DFT results

Formula  Symmetry  Theory  Formation energy [eV/atom]
Sc3Cu8  C2/m  r2SCAN  -0.16
LaTa2O5N  Pc  r2SCAN  -3.04
FeZrBr7  Pc  r2SCAN+U+rVV10  -1.11
Ca2ZnSi2  C2/m  r2SCAN  -0.50